First-principles data

Formula, System, Method, Remark, Quadrupole coupling eQVzz/h of ¹¹⁵In [MHz], Field-gradient asymmetry η, Net spin on the atom (in its Voronoi cell) [electrons], Net s spin on the atom (in its PAW sphere) [electrons], Net p spin on the atom (in its PAW sphere) [electrons]
cubic indium oxide, "Mg(In)-Ti(In) complex, charge +1, spin 1/2, on the In site with 6 O at a mean 2.18 Å and the In site with 6 O at a mean 2.19 Å, about C1 symmetry, nucleus: In with 6 O at 2.12 to 2.36 Å, 2.36 Å from the atom with the most spin", HSE06, "a lower, rearranged state exists", 248, 0.41, -0.004, -0.001, -0.003